Simulation summary

G0W0@r2SCAN + r2SCAN+rVV10 relaxation energies run on stibnite antimony trisulfide, antimony-site silver, substitutional on Wyckoff letter c (multiplicity 4), sulfur coordination number 6, mean neighbour distance 2.84 Å (remark: less sure for a partly filled d or f shell; a charge may not be stable; not converged with the cell's size; not checked against measurements) finished: (0/-1) thermodynamic transition level above the valence band edge = 0.57 eV, (-1/-2) thermodynamic transition level above the valence band edge = 0.47 eV
DD-RSH-CAM run on ZnInGaO4 in R3m, Cd on Ga's site (remark: the carriers may be the host's own; a charge may not be stable; the host's gap may be too wide; this method missed its lab check) finished: (+1/0) thermodynamic transition level above the valence band edge = 1.63 eV, (+1/0) thermodynamic transition level below the conduction band edge = 2.86 eV
r2SCAN with HSE06 band edges run on ζ-niobium pentoxide, niobium-site gold (remark: spin-orbit coupling matters here, and is left out; less sure for a partly filled d or f shell; the host's gap is unsure) finished: (+4/+3) thermodynamic transition level above the valence band edge = 0.58 eV, (+4/+3) thermodynamic transition level below the conduction band edge = 3.48 eV, (+3/0) thermodynamic transition level above the valence band edge = 1.19 eV, (+3/0) thermodynamic transition level below the conduction band edge = 2.87 eV, (0/-2) thermodynamic transition level above the valence band edge = 2.25 eV, (0/-2) thermodynamic transition level below the conduction band edge = 1.82 eV
HSE06 run on Si (silicon), complex of a substitutional selenium atom and a substitutional gold atom, lowest-energy configuration for each charge state (remark: the spin is unsure) finished: (+1/0) thermodynamic transition level above the valence band edge = 0.52 eV, pressure coefficient of ε(+1/0) − EV = -4 meV/GPa, rate of change with pressure of EC − ET for the (+1/0) level = -14 meV/GPa
r²SCAN run on CdTe (cadmium telluride), hydrogen interstitial defect, spin magnetic moments of 1 and 0 μB in charge states 0 and -1, respectively (remark: one charge is never the lowest (negative U); this method missed its lab check) finished: (0/-1) thermodynamic transition level above the valence band edge = 0.55 eV, (0/-1) thermodynamic transition level below the conduction band edge = 0.62 eV
HSE06 run on ordered Hf0.5Zr0.5O2 in P-1, zirconium-site tungsten, atomically ordered alloy (remark: spin-orbit coupling matters here, and is left out; less sure for a partly filled d or f shell; a charge may not be stable; the carriers may be the host's own; the host's gap may be too narrow) finished: (-3/-4) thermodynamic transition level above the valence band edge = 5.37 eV, (-3/-4) thermodynamic transition level below the conduction band edge = 0.07 eV
r²SCAN run on monoclinic HfO2 in P21/c, N on O's site next to N on O's site, on the O site with 3 Hf neighbours at a mean 2.08 Å and the O site with 3 Hf neighbours at a mean 2.08 Å, net spin 0 μB at charge 0 and 1 μB at charge -1, in a metastable form at charge -1 (remark: it has rearranged away from the named sites; one charge is never the lowest (negative U); this method missed its lab check) finished: (0/-1) thermodynamic transition level above the valence band edge = 4.15 eV, (0/-1) thermodynamic transition level below the conduction band edge = 0.44 eV
DD-RSH-CAM run on monoclinic WO3 (tungsten trioxide) in P2_1/c, tungsten-site cadmium (remark: a charge may not be stable) finished: (+3/+2) thermodynamic transition level above the valence band edge = 1.53 eV, (+3/+2) thermodynamic transition level below the conduction band edge = 2.33 eV, (+2/+1) thermodynamic transition level above the valence band edge = 1.88 eV, (+2/+1) thermodynamic transition level below the conduction band edge = 1.98 eV, (+1/0) thermodynamic transition level above the valence band edge = 2.05 eV, (+1/0) thermodynamic transition level below the conduction band edge = 1.81 eV